First-principles data

According to r2SCAN ΔSCF on r2SCAN+rVV10 geometries, an F atom (in C4F5; bonded to C, and to Ti of the surface) of reacted hexafluorobutadiene (split into C4F5 (on Ti) and F (on Ti)) on pristine TiN(100) (surface concentration Γ = 0.86 nm⁻²) (remark: not checked against measurements; other products may be lower) has a F 1s core-electron binding energy (CEBE) shift vs. isolated C4F6 (F attached to C, 1.35 Å from the adjacent heavy atom), with the work function of the surface without adsorbate added of -3.43 eV, an initial-state part of the F 1s shift (relative to F bonded to C in gaseous C4F6, 1.35 Å from its heavy neighbour, after adding the adsorbate-free surface's work function) of -0.99 eV and a final-state (screening) part of the F 1s shift (relative to F bonded to C in gaseous C4F6, 1.35 Å from its heavy neighbour, after adding the adsorbate-free surface's work function) of -2.44 eV.

At the PBEsol ΔSCF on r2SCAN+rVV10 geometries level, an F atom (bonded to C; one of 6 alike) of intact adsorbed hexafluoroacetylacetone (enol) on amorphous Al2O3 bearing 7.2 OH groups per square nanometer (surface concentration Γ = 0.90 nm⁻²) (remark: not checked against measurements; one small patch, and a learned potential made the glass; the surface is metastable, as it has a lower form) shows a F 1s CLS w.r.t. the C-bound F site of gas-phase H(hfac) (heavy-neighbour distance 1.34 Å) of -1.03 eV.

According to r2SCAN ΔSCF on r2SCAN+rVV10 geometries, an F atom (bonded to C, and to Ir of the surface) of intact adsorbed hexafluorobutadiene on (2×2) phase of fcc-site O on Ir(111) at 1/4 ML coverage (surface concentration Γ = 0.98 nm⁻²) (remark: not checked against measurements; at best metastable, as a reacted form is lower; a bond of the surface opens) has a F 1s core-electron binding energy (CEBE) shift vs. isolated C4F6 (F attached to C, 1.31 Å from the adjacent heavy atom), with the work function of the surface without adsorbate added of -4.17 eV, an initial-state part of the F 1s shift (relative to F bonded to C in gaseous C4F6, 1.31 Å from its heavy neighbour, after adding the adsorbate-free surface's work function) of -0.90 eV and a final-state (screening) part of the F 1s shift (relative to F bonded to C in gaseous C4F6, 1.31 Å from its heavy neighbour, after adding the adsorbate-free surface's work function) of -3.27 eV.

According to PBEsol ΔSCF on r2SCAN+rVV10 geometries, an F atom (bonded to C; one of 2 alike) of intact adsorbed CF2 on clean surface of InGaZnO4 in the amorphous phase (surface concentration Γ = 0.86 nm⁻²) (remark: not checked against measurements; one small patch, and a learned potential made the glass; at best metastable, as a reacted form is lower; a bond of the surface opens) has a ΔBE(F 1s) vs. F bonded to C in CF2(g) of -4.23 eV.